* amorphous HfO2 with 6.7 OH per nm², reaction C3H7Cl2Si* + H* → C3H8 + Cl2Si* at a full inhibitor layer of trichloro(propyl)silane (bound by Si(nPr)Cl3 + H* → SiC3H7Cl2* + HCl; 2.5 per nm²), 1.19 nm² cell: optB88-vdW//r²SCAN+rVV10 (remark: r2SCAN+rVV10 missed its lab check on layers' densities and losses; one patch of a glass that a learned potential made) reaction energy ΔE, products in the adsorbed state 0.08 eV, energy of reaction to the separated products 0.63 eV, by-product desorption energy 0.55 eV
* Cl-terminated Si(001)-(2×1), reaction SiH4(g) + Cl* → H* + SiH3Cl(g) (exchange with a surface group; the two bonds swap partners) at a surface Ge atom next to Ge, 2.36 nm² simulation cell: rev-vdW-DF2//r²SCAN+rVV10 (remark: not checked against measurements; other bonds change too) ΔE_rxn from the separated reactants to the separated products -0.20 eV, energy of reaction from isolated reactants to adsorbed products, before any product desorbs -0.06 eV